Calculated properties

Zr4CoAg in P4/mmm by PBEsol+DMFT -> maximum dynamically screened moment of a d shell in the paramagnetic state 0.499 Bohr magnetons, largest unscreened (instantaneous) d-shell local moment 1.493 Bohr magnetons, quasiparticle mass renormalisation 1.383
Ag1 In2 Ni1 in Imm2, (0 1 0) face, 4.3 Å film by PBEsol+DMFT -> maximum dynamically screened moment of a d shell in the paramagnetic state 0.094 Bohr magnetons, largest unscreened (instantaneous) d-shell local moment 0.971 Bohr magnetons, quasiparticle mass renormalisation 1.225
B2 Co1 Ni4 Pd1 in Pm by PBEsol+DMFT -> maximum dynamically screened moment of a d shell in the paramagnetic state 0.764 Bohr magnetons, largest unscreened (instantaneous) d-shell local moment 1.585 Bohr magnetons, quasiparticle mass renormalisation 1.828
MoP in P3m1, F substituting for P, 1 in 18 by PBEsol+DMFT -> maximum dynamically screened moment of a d shell in the paramagnetic state 0.147 Bohr magnetons, largest unscreened (instantaneous) d-shell local moment 1.752 Bohr magnetons
V2In in I4/mmm, (110) surface, 4.5 Å film by PBEsol+DMFT -> maximum dynamically screened moment of a d shell in the paramagnetic state 0.410 Bohr magnetons, largest unscreened (instantaneous) d-shell local moment 1.947 Bohr magnetons, quasiparticle mass renormalisation 1.448
orthorhombic perovskite CaCrO₃ by PBEsol+DMFT (remark: not the ground state) -> maximum dynamically screened moment of a d shell in the paramagnetic state 1.811 Bohr magnetons, largest unscreened (instantaneous) d-shell local moment 2.311 Bohr magnetons, quasiparticle mass renormalisation 3.442
Nb2 S1 Se1 Si1 in P3m1 by PBEsol+DMFT -> maximum dynamically screened moment of a d shell in the paramagnetic state 0.123 Bohr magnetons, largest unscreened (instantaneous) d-shell local moment 1.718 Bohr magnetons, quasiparticle mass renormalisation 1.090
B1 Fe1 in I4₁/amd by PBEsol+DMFT -> maximum dynamically screened moment of a d shell in the paramagnetic state 1.080 Bohr magnetons, largest unscreened (instantaneous) d-shell local moment 1.962 Bohr magnetons, quasiparticle mass renormalisation 2.962
C15 NbCo2 in Fd-3m, Pt substituting for Nb, 1 in 8 by PBEsol+DMFT -> maximum dynamically screened moment of a d shell in the paramagnetic state 0.366 Bohr magnetons, largest unscreened (instantaneous) d-shell local moment 1.762 Bohr magnetons
W2Rh3Co3 in P-6m2 by PBEsol+DMFT -> maximum dynamically screened moment of a d shell in the paramagnetic state 0.356 Bohr magnetons, largest unscreened (instantaneous) d-shell local moment 1.520 Bohr magnetons
Cr1 O3 Sc1 in Pnma, (0 0 1) face, 5.0 Å film by PBEsol+DMFT (remark: not the ground state) -> maximum dynamically screened moment of a d shell in the paramagnetic state 2.856 Bohr magnetons, largest unscreened (instantaneous) d-shell local moment 3.009 Bohr magnetons
Ba2 Co1 La2 O12 Te2 in R-3 by PBEsol+DMFT -> maximum dynamically screened moment of a d shell in the paramagnetic state 2.846 Bohr magnetons, largest unscreened (instantaneous) d-shell local moment 2.877 Bohr magnetons
Al7 Co1 Ni4 Pt2 in Pm by PBEsol+DMFT -> maximum dynamically screened moment of a d shell in the paramagnetic state 0.337 Bohr magnetons, largest unscreened (instantaneous) d-shell local moment 1.344 Bohr magnetons, quasiparticle mass renormalisation 1.285
Fe1 Ni3 Pd2 Pt2 in P2/m by PBEsol+DMFT -> maximum dynamically screened moment of a d shell in the paramagnetic state 2.946 Bohr magnetons, largest unscreened (instantaneous) d-shell local moment 3.067 Bohr magnetons
Ca1 In4 Mn1 Se8 in R3m, Si incorporated on the In sublattice (6-fold site), 1 in 8 by PBEsol+DMFT -> maximum dynamically screened moment of a d shell in the paramagnetic state 4.423 Bohr magnetons, largest unscreened (instantaneous) d-shell local moment 4.471 Bohr magnetons
Ge1 Mn3 Ta2 in R-3m, Nb incorporated on the Ta sublattice, 1 in 8 by PBEsol+DMFT -> maximum dynamically screened moment of a d shell in the paramagnetic state 1.238 Bohr magnetons, largest unscreened (instantaneous) d-shell local moment 2.314 Bohr magnetons